1. TaN (#187), vacancy-mediated migration of titanium, on Ta's site, paired with a vacancy of Ta, rich limits set by the pure elements or spontaneous vacancies, ignoring other compounds: DFT (r2SCAN) (remark: this method missed its lab check; a lower path may be missing; diffusion in real samples may be far faster) Q with thermal equilibrium vacancies (Ta-rich limit) 7.19 eV, Q with thermal equilibrium vacancies (N-rich limit) 4.54 eV
2. TaSi2 (#180), vacancy-mediated migration of gold, on Si's site, paired with a vacancy of Si, rich limits set by the pure elements or spontaneous vacancies, ignoring other compounds: DFT (r2SCAN) (remark: this method missed its lab check; diffusion in real samples may be far faster) Q with thermal equilibrium vacancies (Ta-rich limit) 2.15 eV, Q with thermal equilibrium vacancies (Si-rich limit) 2.84 eV
3. NiSi (#62), vacancy-mediated migration of gold, on Si's site, paired with a vacancy of Si, axes b < a < c, rich limits set by the pure elements or spontaneous vacancies, ignoring other compounds: DFT (r2SCAN) (remark: this method missed its lab check; diffusion in real samples may be far faster) Q with thermal equilibrium vacancies (Ni-rich limit) 2.10 eV, Q with thermal equilibrium vacancies (Si-rich limit) 3.05 eV
4. MoC (#187), vacancy-mediated migration of ruthenium, on Mo's site, paired with a vacancy of Mo, rich limits set by the pure elements or spontaneous vacancies, ignoring other compounds: RPBE on r²SCAN geometries (remark: the same calculation in r2SCAN missed its lab check; diffusion in real samples may be far faster) Q with thermal equilibrium vacancies (Mo-rich limit) 8.54 eV, Q with thermal equilibrium vacancies (C-rich limit) 8.17 eV